Computed values

## CH₂C(CH₂)CH₂O* + O* -> CH₂C(CH₂)CHO* + OH* on Ru (101̄1)
r²SCAN+rVV10//rev-vdW-DF2 results
remark: the same calculation in rev-vdW-DF2 missed its lab check
activation barrier from reactants adsorbed at infinite separation: 1.78 eV

## bare Mo(110) surface, Co atom (in C5H5Co; bonded to 5 C, and to 4 Mo of the surface) of the adsorbed product of the step Co(C5H5)(CO)* → Co(C5H5)* + CO* (earlier: CoCp(CO)2 dissociates at its bond to CO), adsorption density 0.89 nm⁻²
RPBE ΔSCF on r²SCAN+rVV10 geometries results
remark: not checked against measurements; the product may have lower forms; less sure for a transition metal in a compound
core-level Co 2p3/2 binding-energy shift (relative to Co bonded to 7 C in gaseous CoCp(CO)2, after adding the adsorbate-free surface's work function): -3.25 eV

## amorphous multicomponent oxide with In, Ga and Zn cations in a mole ratio of 1:1:2, In atom (neighbours O at 2.08, 2.12, 2.12, 2.15 and 2.53 Å; nearest metal Ga at 3.07 Å; 4.18 Å from the defect) at an O vacancy (charge +1; the missing O was bonded to 1 In, 1 Ga and 2 Zn; nearest metals Zn at 1.9 Å, Zn at 1.9 Å, In at 2.2 Å, Ga at 2.9 Å and Ga at 3.6 Å)
r²SCAN results
remark: a learned potential made the glass; it may ionize in a larger cell; this form is never the stable one in HSE06
l = 0 component of the spin population in the atom's PAW augmentation sphere: 0.003 electrons
n_p↑ − n_p↓ within the atomic PAW sphere: 0.001 electrons
on-site d spin population (PAW sphere): 0.000 electrons

## the reaction CH2NH* → CH2* + NH* on Ru/Si-terminated CsCl-type RuSi(110)
rev-vdW-DF2 results
remark: this method missed its lab check
E_a from the adsorbed reactant: 1.44 eV
transition-state energy referenced to the vapour-phase reactant: 0.18 eV

## gaseous CCl3Br, name: bromotrichloromethane
PBE0-D3(BJ)//ωB97X-D3(BJ) results
vertical ionization energy: 10.58 eV

## *SiH₂CH₃ → *SiHCH₃ + *H on the Co/Si-terminated CoSi(100) facet
RPBE//rev-vdW-DF2 results
E_a from the adsorbed reactant: 0.09 eV

## gas-phase dissociative electron attachment e⁻ + ZrCl3(NEt2) → ZrCl3 + NEt2⁻
PBE0-D3(BJ)//ωB97X-D3(BJ) results
remark: not checked against measurements
thermochemical threshold E_th(0 K): 3.20 eV

## trisilylamine adsorbed on Si(100)-(2×1), with one Cl on each dimer atom, coverage 0.85 per nm², intact
r²SCAN+rVV10 results
remark: not checked against measurements
adsorbate binding energy E_b (more negative = stronger binding): -0.33 eV

## porous carbon-doped oxide (SiCOH) with a methyl-to-silicon ratio of 2:3 (Si₂₇C₁₈O₄₅H₅₄ supercell), one Ne atom, min.-energy site, 1 cell, d(center–nearest atom) = 2.69 Å in pristine glass, min. contact d(Ne···H) = 2.75 Å
rev-vdW-DF2 on r²SCAN+rVV10 geometries results
remark: not checked against measurements; the glass is a bond-switching model
incorporation energy relative to the isolated gas species (negative if bound): -0.09 eV

## the gas-phase dissociation PH2(SiMe3) → PH2 + SiMe3
r²SCAN-D4//ωB97X-D3(BJ) results
remark: not checked against measurements
bond dissociation energy at 0 K: 3.01 eV

## bcc Mo(110) / 4 atomic planes of fcc Ir(111) / bcc Mo(110) junction, bottom/middle/top, surface cell ratio 14:15:14, ε_max = 1.5%, in-plane rotation of close-packed rows between adjacent crystals 11° (lower interface), 11° (upper interface)
r²SCAN results
remark: an idealized interface
interplanar spacing across the interface between the lower Mo and the Ir: 2.28 Å
minimum Mo–Ir separation between Ir and the underlying Mo: 2.48 Å

## gaseous AlH2(OMe), name: dihydrido(methoxo)aluminium
ωB97M-V//ωB97X-D3(BJ) results
remark: not checked against measurements
vertical ionization energy: 10.58 eV
AIE: 9.79 eV
AEA: 0.01 eV
anion VDE: 0.76 eV

## an O vacancy in amorphous In-Ga-Zn oxide (In:Ga:Zn = 4:2:3), 168-atom sample no. 6
HISS + transition-state theory with r²SCAN prefactors results
remark: a learned potential made the glass; not checked against measurements; corrected for the glass's own relaxation
lg(D / cm² s⁻¹) at 100 °C for q = +2: -17.4
lg(D / cm² s⁻¹) at 200 °C for q = +2: -13.9
lg(D / cm² s⁻¹) at 300 °C for q = +2: -11.6
lg(D / cm² s⁻¹) at 400 °C for q = +2: -10.0

## aqueous cleavage of the Si-O bond of Si(CH3)3-OSi(OH)3 (a cluster model of a silylated oxide or low-k film) by water (helped by NH4⁺), 3 more waters included explicitly, 1 mol dm⁻³ etchant, proceeds directly with no adduct
LC-ωPBE-D3(BJ)/SMD//B3LYP-D4 results
remark: this method missed its lab check
ΔG‡ at 25 °C (maximum rise in G from the reactants or any prior minimum): 130.7 kJ/mol
log10 of the reaction rate per bond in 1/s from the Eyring equation at 25 °C with 1 M etchant: -10.1

## a-Al₂O₃/a-InGaZnO₄ stack, O atom (bonded to 3 Al at 1.73 to 1.94 Å; 2.5 Å from the defect's centre; 5.1 Å into the amorphous Al2O3 from the interface) at an O vacancy (charge +2; 5.1 Å into the amorphous Al2O3 from the interface) in a stack
HSE results
remark: one small model of the interface; includes a wider rearrangement of the stack
oxygen partial atomic charge (IAO scheme, ground state): -0.89 e

## a-InGaZnO₄ at a low density of 5.53 g/cm³, O atom (bonded to 3 In; 3.44 Å from the defect) at interstitial H (charge -1; as a hydroxyl; nearest metals Ga at 2.4 Å, In at 2.8 Å, In at 2.8 Å, Ga at 2.9 Å and Zn at 2.9 Å)
LAK on r²SCAN geometries results
remark: such values missed their lab check; a learned potential made the glass; it may ionize in a larger cell; metals trap two of the electrons, and in HSE06 such forms are almost never as stable as charge +1; includes a lasting rearrangement of the glass
¹⁷O QCC (C_Q): 4.40 MHz

## Fe on Mo's site in free-standing monolayer 2H-MoSe2
HSE results
remark: r2SCAN+rVV10 and HSE06 give different structures; such sites, shapes and spins missed their lab check
shortest Fe–Se interatomic distance at charge 0: 2.45 Å
net Bader charge of Fe in the 0 charge state: 0.92 e

## freestanding HfO₂ membrane with (111) faces and 5 cation layers, derived from the polar oIII polymorph (Pca2_1), bulk P along [001], HF surface density of 4 per 45 Å² on each of the two faces
one-shot HSE06 on r²SCAN+rVV10 orbitals and geometries results
remark: this method missed its lab check; some molecules are loosely bound and turn easily; sensitive to the arrangement of H; the k-mesh can miss a band edge
IP (bulk VBM, P⁺ surface): 7.17 eV
bulk-based ionization potential (IP) of the negative polar face: 9.80 eV

## the gas-phase reaction HfCpCl3 + Si(OOH)(OSiH3)3 → Hf(OOSi(OSiH3)3)CpCl2 + HCl, second reactant: a molecular model of a hydroperoxide; surface modeled: silica
ωB97X-D3(BJ) results
new H–Cl bond length in the second product: 1.28 Å
BO_Mayer(H–Cl) of the new bond in product 2: 0.99

## hafnium zirconate (HfZrO₄) in Cmmm, Er atom occupying a Hf lattice site
DD-RSH-CAM results
distance between Er and its nearest neighbor O in the +1 charge state: 2.10 Å
Er off-site displacement, q = +1: 0.39 Å
distance between Er and its nearest neighbor O in the 0 charge state: 2.17 Å
Er off-site displacement, q = 0: 0.15 Å
distance between Er and its nearest neighbor O in the -1 charge state: 2.22 Å
Er off-site displacement, q = -1: 0.01 Å

## the gas-phase dissociative ionization e⁻ + GaH3(NCMe) → GaH2(NCMe)⁺ + H + 2 e⁻, NCMe: acetonitrile
CCSD(T)//ωB97X-D3(BJ) results
remark: not checked against measurements
thermochemical threshold E_th(0 K): 8.85 eV

## Ir(111) with its terrace covered by 1.0 Cl per nm², etch step *IrCl2 + *Cl → IrCl3(g) (the Ir is an adatom, and takes Cl from the terrace), surface area of 1.02 nm² per cell
r²SCAN+rVV10 results
remark: not checked against measurements; a lower path may exist; other bonds change too; the open-shell product is less sure
largest cumulative energy rise from any state to a later one on the reaction and desorption pathway: 4.78 eV

## the third transition state in the aqueous cleavage of the Si-Sn bond of SiF3-SnH3 (a cluster model of SiGeSn) by F⁻, 3 further explicit waters, etchant at 1 mol/L, associative path; at this point: Si-Sn breaks
B3LYP-D4/C-PCM results
d(Si–Sn) for the bond to the leaving group: 3.266 Å
imaginary frequency magnitude: 68 1/cm

## β-Si3N4 in P63/m, interstitial Ag, net spin 0 μB at charge -1 and 1 μB at charge -2
HISS results
remark: one charge is never the lowest (negative U); one vibration describes it poorly; from an extrapolated curve; such barriers missed their lab check, and real ones can be far lower
Marcus electron-capture barrier, q = -1: 0.30 eV
Marcus barrier for valence-band hole capture by the -2 charge state: 1.84 eV